Computed values

Crystal; Space group; Case; Theory; Theoretical bandgap [eV]
Hf2ZrIr6Pt3; C2/m; +1.5% biaxial strain in the (001) plane; r²SCAN; 0.00